Compound & Symmetry & Method & Result \\
\hline
PdPtAl$_2$ & #225 & r2SCAN & interband contribution to ε$_2$ at 3 eV 10; interband contribution to ε$_2$ at 5 eV 5.4 \\
MgNiAl$_3$ & #62 & r2SCAN & interband contribution to ε$_2$ at 0.5 eV 103; interband contribution to ε$_2$ at 0.75 eV 88; interband contribution to ε$_2$ at 1 eV 62; interband contribution to ε$_2$ at 1.25 eV 42; interband contribution to ε$_2$ at 1.5 eV 35; interband contribution to ε$_2$ at 2 eV 28 \\
ScZrPt$_4$Ga$_2$ & #187 & r2SCAN & interband contribution to ε$_2$ at 3 eV 18; interband contribution to ε$_2$ at 5 eV 10 \\
HfTaMo2 & P4/mmm & r2SCAN & interband contribution to ε$_2$ at 0.5 eV 68; interband contribution to ε$_2$ at 0.75 eV 40; interband contribution to ε$_2$ at 1 eV 28; interband contribution to ε$_2$ at 1.25 eV 28; interband contribution to ε$_2$ at 1.5 eV 15; interband contribution to ε$_2$ at 2 eV 11 \\
CaZr$_3$Rh$_4$ & #166 & r2SCAN & interband contribution to ε$_2$ at 3 eV 12; interband contribution to ε$_2$ at 5 eV 11 \\
IrPt$_2$B$_2$ & #12 & r2SCAN & interband contribution to ε$_2$ at 0.5 eV 38; interband contribution to ε$_2$ at 0.75 eV 31; interband contribution to ε$_2$ at 1 eV 34; interband contribution to ε$_2$ at 1.25 eV 29; interband contribution to ε$_2$ at 1.5 eV 25; interband contribution to ε$_2$ at 2 eV 18 \\
ZrPtAl$_2$ & #62 & r2SCAN & interband contribution to ε$_2$ at 3 eV 17; interband contribution to ε$_2$ at 5 eV 11 \\
Mg$_2$Rh$_3$Ga & #65 & r2SCAN & interband contribution to ε$_2$ at 3 eV 10; interband contribution to ε$_2$ at 5 eV 5.4 \\